Computed values

Crystal & Method & Remark & Closest Pt contact distance at the base of the step [angstrom] & q_Bader at the step foot [e] & Absolute value of the Hirshfeld magnetic moment at the step's foot [μ_B] \\
\hline
Ti monomer at a close-packed step on Pt(100) & r2SCAN+rVV10 & the adatom is metastable, as it's lower once it enters or rearranges the surface & 2.45 & 1.57 & 0.00 \\